Calculated properties

Within DFT-HSE06, an In atom (bonded to 6 O at 2.16 to 2.36 Å; 1.7 Å from the defect's centre; 1.0 Å into the amorphous In3GaZn2O8 from the interface) at an O vacancy with added 2 H (charge +4; at the interface) in a stack of a-HfO₂/a-In₃GaZn₂O₈ stack (remark: one small model of the interface; includes a wider rearrangement of the stack; the passivant doesn't stay bonded at the defect) is found to have an intrinsic-atomic-orbital (IAO) charge of In (ground state) of 1.18 e.